Computed values

DFT-r2SCAN gives Al on Si's site next to N on Si's site in diamond cubic Si (Fd-3m) (charge 0, C3v symmetry, atom: the defect's Al, with 1 N and 3 Si as neighbours) a largest wavenumber from the one-atom partial Hessian (rest of the lattice frozen) of 326 1/cm, a ν̃_E (intermediate-stiffness axis, all other atoms fixed) of 324 1/cm and a single-atom vibrational frequency in the softest direction with all other atoms frozen of 285 1/cm.
DFT-r2SCAN predicts that Vac_C–F_C in 4H-silicon carbide (P6₃mc, no. 186) (4H polytype, charge +3, C1 symmetry, atom: the defect's F, with 2 Si as neighbours) has a largest wavenumber from the one-atom partial Hessian (rest of the lattice frozen) of 312 1/cm, a ν̃_E (intermediate-stiffness axis, all other atoms fixed) of 258 1/cm and a single-atom vibrational frequency in the softest direction with all other atoms frozen of 203 1/cm.